Computed values

compound & space group & functional & remark & result \\
\hline
AgScS$_2$ & R$\bar{3}$m & r2SCAN & - & main component V$_{zz}$ of the EFG tensor at S 5.41 ×10²¹ V/m²; η$_Q$(S) 0.00; S quadrupolar coupling magnitude 9.08 MHz; highest nuclear quadrupole resonance frequency of sulfur 4.54 MHz \\
DyHoCBr$_2$ & P3m1 & r2SCAN+rVV10 shifted to the HSE06 gap & 4f levels left out & calculated E$_{onset}$ − E$_g$ 0.09 eV; threshold energy for direct absorption of 10 per micrometer 1.59 eV; α$_{dir}$(589 nm) 18 per μm; ideal solar conversion efficiency of a 0.5 micron thick PV cell without phonon-assisted absorption 29.0 % \\
Bi3O2S3 & I4/mmm & r2SCAN+rVV10 & - & electron DOS effective mass 1.1 m₀; effective conduction band density of states (300 K) 3.1e+19 cm^-3; CB1–CB2 separation 0.00 eV; hole effective mass m$_h$* 1.1 m₀; m$_{dh}$* 2.2 m₀; valence band effective density of states N$_v$ at 300 K 8.2e+19 cm^-3 \\
MoMn$_2$B$_4$ & Immm & r2SCAN + spin-orbit coupling & - & MAE density 0.74 MJ/m³; magnetocrystalline anisotropy (MCA) 0.14 meV per magnetic atom; anisotropy field 2.2 T; magnetic hardness parameter κ 1.15; theoretical maximum energy product 138 kJ/m³; spin-only saturation magnetization μ₀M_s 0.83 T \\